Ba1 Cd1 O1 Se1 (space group Cmcm, No. 63)
functional: LDA
effective mass of electrons: 0.15 m_e

Pb3ZrTi2O9 (space group Pm), +1.6% biaxial strain in the (010) plane, other dimensions held
functional: PBE
remark: doubtful
effective mass of electrons: 1.29 m_e

TiSiO4 (space group Imm2), at 7.5 GPa
functional: r²SCAN
effective mass of electrons: 2.88 m_e

Ga2O3 (space group R-3c), on the lattice of Sc2O3
functional: PBEsol
effective mass of electrons: 0.10 m_e
experimental value: unstrained Ga2O3 (β, C2/m): electron mass = 0.28 m_e

copper iodide (CuI) (space group P3m1, No. 156)
functional: PBE+D3
effective mass of electrons: 0.23 m_e
experimental value: CuI (F-43m): electron mass = 0.3 m_e (from emission band temperature shift, exciton-electron collision emission)

Ge1 O6 Si1 Sn1 (space group P1, No. 1), +1.6% biaxial strain parallel to (010)
functional: LDA
effective mass of electrons: 0.47 m_e

Cd1 O7 Si2 Sn1 (space group C2, No. 5), +0.75% biaxial strain parallel to (001)
functional: PBEsol
effective mass of electrons: 0.35 m_e

Ge2 O6 Ti1 Zr1 (space group P4/mmm, No. 123)
functional: LDA
effective mass of electrons: 0.26 m_e

zirconium titanium oxide (ZrTiO4) (space group P-4m2, No. 115), under an applied pressure of 10 GPa
functional: PBEsol
remark: doubtful
effective mass of electrons: 0.93 m_e

Pb5S2Se2Te (space group I-4m2)
functional: PBE
remark: doubtful
effective mass of electrons: 0.56 m_e

Ag1 Cl6 Rb2 Sb1 (space group Fm-3m, No. 225), +2.4% biaxial strain parallel to (111), zero out-of-plane strain
functional: PBEsol
remark: doubtful
effective mass of electrons: 0.35 m_e

calcium manganese oxide (Ca3Mn2O8) (space group R-3m, No. 166)
functional: r²SCAN
effective mass of electrons: 1.61 m_e

H2 Nb1 O6 Ta1 (space group R3, No. 146)
functional: PBE+D3(BJ)
effective mass of electrons: 0.78 m_e

rubidium tin oxide (Rb2Sn2O3) (space group R-3m, No. 166), +0.5% biaxial strain parallel to (0001)
functional: AM05
remark: doubtful: the differences between the cells may be largely numerical noise or rounding
effective mass of electrons: 0.34 m_e

rocksalt CsCl (space group Fm-3m, No. 225)
functional: r²SCAN
effective mass of electrons: 0.42 m_e

Cd6 S2 Se1 Te3 (space group Cm, No. 8)
functional: LDA
effective mass of electrons: 0.06 m_e